Task: estimate the DFT-PBEsol result for MgSbO<sub>3</sub> in R-3.
Answer: Debye temperature derived from elastic moduli 541.9 K

Task: estimate the DFT-r2SCAN result for NbIr2 in Cmcm.
Answer: volume per atom 15 Å³/atom

Task: estimate the EAM (force field) result for Ni<sub>7</sub>Au in Fm-3m.
Answer: lowest optical-branch frequency at the BZ center (negative for an imaginary mode) 92.69 cm^-1

Q: What does HISS+SOC give for Zr2MoTiSi4 in Pm?
A: The calculated bandgap is 0.0 eV.